First-principles data

HSE06 + SOC run on GaP1−xSbx (x = 0.625)/InxGa1−xAs (x = 0.1875) heterojunction on a (001) GaAs0.75Sb0.25 substrate finished: conduction band offset ΔEc (positive if lower in GaP0.375Sb0.625) = -0.640 eV, valence band offset ΔEv (positive if lower in In0.1875Ga0.8125As) = 0.473 eV, calculated energy gap of GaP0.375Sb0.625 = 1.08 eV, calculated energy gap of In0.1875Ga0.8125As = 0.911 eV
HSE06 + SOC run on InxGa1−xAs (x = 0.625)/In0.4375Al0.375Ga0.1875As heterojunction on a (001) InP substrate finished: conduction band offset ΔEc (positive if lower in In0.625Ga0.375As) = 0.454 eV, valence band offset ΔEv (positive if lower in In0.4375Al0.375Ga0.1875As) = 0.210 eV, calculated energy gap of In0.625Ga0.375As = 0.536 eV, calculated energy gap of In0.4375Al0.375Ga0.1875As = 1.20 eV
HSE06 + SOC run on InxGa1−xAs (x = 0.875)/In0.25Al0.75As0.6875Sb0.3125 heterojunction on a (001) In0.625Al0.375As substrate finished: conduction band offset ΔEc (positive if lower in In0.875Ga0.125As) = 1.08 eV, valence band offset ΔEv (positive if lower in In0.25Al0.75As0.6875Sb0.3125) = 0.110 eV, calculated energy gap of In0.875Ga0.125As = 0.362 eV, calculated energy gap of In0.25Al0.75As0.6875Sb0.3125 = 1.55 eV
a dielectric-dependent hybrid + SOC run on β-(AlxGa1−x)2O3 (x = 0.25)/β-(AlxGa1−x)2O3 (x = 0.75) heterojunction on a (010) β-Al0.5Ga1.5O3 substrate finished: conduction band offset ΔEc (positive if lower in β-Al0.5Ga1.5O3) = 1.01 eV, calculated energy gap of β-Al0.5Ga1.5O3 = 5.58 eV, calculated energy gap of β-Al1.5Ga0.5O3 = 6.78 eV
HSE06 + SOC run on In0.3125Ga0.6875As0.8125Sb0.1875/In0.125Al0.5625Ga0.3125As0.375Sb0.625 heterojunction on a (001) InP substrate finished: conduction band offset ΔEc (positive if lower in In0.3125Ga0.6875As0.8125Sb0.1875) = 0.927 eV, valence band offset ΔEv (positive if lower in In0.125Al0.5625Ga0.3125As0.375Sb0.625) = -0.146 eV, calculated energy gap of In0.3125Ga0.6875As0.8125Sb0.1875 = 0.513 eV, calculated energy gap of In0.125Al0.5625Ga0.3125As0.375Sb0.625 = 1.29 eV
HSE06 + SOC run on InxGa1−xN (x = 0.125)/In0.1875Al0.4375Ga0.375N heterojunction on a (0001) GaN substrate finished: conduction band offset ΔEc (positive if lower in In0.125Ga0.875N) = 0.321 eV, calculated energy gap of In0.125Ga0.875N = 2.75 eV, calculated energy gap of In0.1875Al0.4375Ga0.375N = 3.27 eV
HSE06 + SOC run on GaN/AlxGa1−xN (x = 0.1875) heterojunction on a (0001) GaN substrate finished: conduction band offset ΔEc (positive if lower in GaN) = 0.202 eV, calculated energy gap of GaN = 3.22 eV, calculated energy gap of Al0.1875Ga0.8125N = 3.57 eV
HSE06 + SOC run on InxGa1−xAs (x = 0.5)/In0.25Al0.75As0.6875Sb0.3125 heterojunction on a (001) InP substrate finished: conduction band offset ΔEc (positive if lower in In0.5Ga0.5As) = 0.906 eV, valence band offset ΔEv (positive if lower in In0.25Al0.75As0.6875Sb0.3125) = 0.0116 eV, calculated energy gap of In0.5Ga0.5As = 0.652 eV, calculated energy gap of In0.25Al0.75As0.6875Sb0.3125 = 1.57 eV
HSE06 + SOC run on Al0.1875Ga0.8125As/In0.125Al0.875As0.125P0.875 on GaAs(001) finished: conduction band offset ΔEc (positive if lower in Al0.1875Ga0.8125As) = -0.301 eV, valence band offset ΔEv (positive if lower in In0.125Al0.875As0.125P0.875) = 0.700 eV, calculated energy gap of Al0.1875Ga0.8125As = 1.53 eV, calculated energy gap of In0.125Al0.875As0.125P0.875 = 1.93 eV
HSE06 + SOC run on ZnxCd1−xSe (x = 0.25)/MgSe1−xTex (x = 0.75) heterojunction on a (001) GaSb substrate finished: conduction band offset ΔEc (positive if lower in Zn0.25Cd0.75Se) = 1.42 eV, valence band offset ΔEv (positive if lower in MgSe0.25Te0.75) = -0.112 eV, calculated energy gap of Zn0.25Cd0.75Se = 1.45 eV, calculated energy gap of MgSe0.25Te0.75 = 2.76 eV
HSE06 + SOC run on InAs/AlAs0.25Sb0.75 on AlSb(001) finished: conduction band offset ΔEc (positive if lower in InAs) = 1.21 eV, valence band offset ΔEv (positive if lower in AlAs0.25Sb0.75) = -0.0823 eV, calculated energy gap of InAs = 0.175 eV, calculated energy gap of AlAs0.25Sb0.75 = 1.30 eV
HSE06 + SOC run on In0.8125Ga0.1875As/In0.4375Al0.375Ga0.1875As on InP(001) finished: conduction band offset ΔEc (positive if lower in In0.8125Ga0.1875As) = 0.502 eV, valence band offset ΔEv (positive if lower in In0.4375Al0.375Ga0.1875As) = 0.276 eV, calculated energy gap of In0.8125Ga0.1875As = 0.421 eV, calculated energy gap of In0.4375Al0.375Ga0.1875As = 1.20 eV
a dielectric-dependent hybrid + SOC run on AgTaO3/CaSnO3 heterojunction on a (001) GdScO3 substrate (remark: this method failed a lab check: barrier for electrons) finished: conduction band offset ΔEc (positive if lower in AgTaO3) = 0.354 eV
HSE06 + SOC run on GaAs1−xSbx (x = 0.5)/InxAl1−xAs (x = 0.1875) heterojunction on a (001) In0.25Al0.75As substrate finished: conduction band offset ΔEc (positive if lower in GaAs0.5Sb0.5) = 0.138 eV, valence band offset ΔEv (positive if lower in In0.1875Al0.8125As) = 0.976 eV, calculated energy gap of GaAs0.5Sb0.5 = 0.817 eV, calculated energy gap of In0.1875Al0.8125As = 1.93 eV
HSE06 + SOC run on In0.5Al0.125Ga0.375As/GaAs1−xSbx (x = 0.9375) heterojunction on a (001) InP substrate finished: conduction band offset ΔEc (positive if lower in In0.5Al0.125Ga0.375As) = 0.725 eV, valence band offset ΔEv (positive if lower in GaAs0.0625Sb0.9375) = -0.861 eV, calculated energy gap of In0.5Al0.125Ga0.375As = 0.825 eV, calculated energy gap of GaAs0.0625Sb0.9375 = 0.688 eV
HSE06 + SOC run on InxGa1−xAs (x = 0.75)/In0.25Al0.75As0.5625Sb0.4375 heterojunction on a (001) InP substrate finished: conduction band offset ΔEc (positive if lower in In0.75Ga0.25As) = 1.10 eV, valence band offset ΔEv (positive if lower in In0.25Al0.75As0.5625Sb0.4375) = -0.0570 eV, calculated energy gap of In0.75Ga0.25As = 0.448 eV, calculated energy gap of In0.25Al0.75As0.5625Sb0.4375 = 1.49 eV